Simulation summary

monoclinic hafnium oxide, nearest-neighbor Ba_Hf–H_i pair, charge -3, on the O site with 3 Hf at 2.04 to 2.14 Å, atom: Hf with 7 O at 1.96 to 2.33 Å and 1 H at 2.03 Å, 2.0 Å from the defect by HSE06 ΔSCF on r2SCAN geometries (remark: such values missed their lab check, which had only other elements; the frozen core may make Hf's shifts 10 to 20% too large) => Hf 4f core-level binding energy shift from the defect-free crystal -1.08 eV
gas-phase dissociation MnCp(CO)2(NCMe)⁻ (in loosely held pieces) → Mn(CO)2(NCMe)⁻ + Cp, NCMe: acetonitrile by ωB97M-V//ωB97X-D3(BJ) (remark: not checked against measurements; the double hybrid and the other functionals disagree; the ion may have a lower form; a ground state's spin is unsure; spin-contaminated) => energy change on dissociation at 0 K 3.14 eV
bare α-quartz SiO2(0001) reconstructed into surface Si–O–Si bridges, etch step (*O)3SiF + HF(g) + NH3(g) → (*O)2SiF2 + *OH + NH3(g) (HF breaking the Si-O back bond, with NH3 as the proton's relay; once the site has reacted with 1 HF), 1.44 nm² surface cell by HSE06-D3(BJ)//r2SCAN+rVV10 (remark: one edge is a state of the slab's back) => theoretical initial thin-slab band gap including surface states 7.43 eV, highest occupied orbital energy of the initial slab on the absolute vacuum scale -9.56 eV, slab LUMO energy vs. vacuum before the reaction step -2.13 eV, theoretical Eg (thin slab with surface states, after the step, any gaseous product desorbed) 7.14 eV, position of the slab's highest occupied electronic level after the step and loss of any gaseous product (vacuum level set to zero) -9.32 eV, lowest unoccupied orbital energy ε_LUMO of the slab relative to E_vac (post-step, any volatile product removed) -2.18 eV
In at the Σ13 (431)[-111] symmetric tilt grain boundary in bcc Mo, one solute atom per 1.01 nm² by DFT (PBEsol) (remark: only its sign in r2SCAN was checked against measurements) => change in ideal work of separation per segregant atom, Rice-Wang thermodynamic model, segregant at its most favourable site on either fracture surface (negative if embrittling) -1.67 eV
4H-silicon carbide in P6_3mc, hexagonal, nearest-neighbor N_C–N_C pair, 4H polytype, charge 0, on the C site with 4 Si at 1.89 Å and the C site with 4 Si at 1.88 to 1.90 Å, atom: N with 4 Si at 1.82 to 2.02 Å, part of the defect by HSE06 ΔSCF on r2SCAN geometries (remark: such values missed their lab check) => N 1s core-level shift with respect to N_C in the +1 charge state -1.06 eV
transition state of the gas-phase protolysis Mo((CH3)3CN)2(N(CH3)2)2 + CH3OH → Mo((CH3)3CN)2(N(CH3)2)(CH3O) + HN(CH3)2, reaction path with 2S+1 = 1 by ωB97X-D3(BJ) => magnitude of ν_imag 647 cm⁻¹, Hirshfeld charge of the first reactant fragment 0.08 e
Y2Si2O7 with an amorphous structure, reaction Si-O + NH3 → Si-NH2 + H-O of one molecule with one Si-O bond, at one 1.61 Å bond picked for a low transition state, with the attacked Si bonded to 4 O, and the leaving O to 1 Si and 2 Y at angles of 88° and 141° to the bond, before the molecule comes by r2SCAN+rVV10 (remark: a learned potential made the glass) => net charge on the attacked Si by Bader partitioning 3.22 e, net Bader charge on the departing O -1.56 e
attack of HF in water that breaks the Si-Si bond of SiF3-Si(SiH3)(GeH3)2 (a model cluster for SiGe), with 3 extra explicit water molecules and 1 M etchant, via an associative route by ωB97M-V/SMD//B3LYP-D4 (remark: this method missed its lab check; in ωB97M-V/SMD it lies below a neighboring minimum, so is no barrier from that side) => ΔG at 25 °C from the separated reactants to the first transition state (Si–F bond formation with hydrogen transfer) 27.4 kJ mol⁻¹